Simulation summary

crystal; symmetry; functional; bulk modulus K [GPa]
Sn2TeSe; Pmc21; r2SCAN+rVV10; 28
MoOs₃B₄; P6̄m2; r²SCAN; 349
Pd4H3; Cmmm; GGA-PBEsol; 201
Rb2Li2HgCdS4; P-4m2; r²SCAN; 27
Mg2RuO4; Fd-3m; r²SCAN; 167
MnAg₃; Cmmm; r²SCAN; 99
NdCuO₃; Pnma; r2SCAN+U; 119
ReRuOsB6; Pmn21; r²SCAN; 318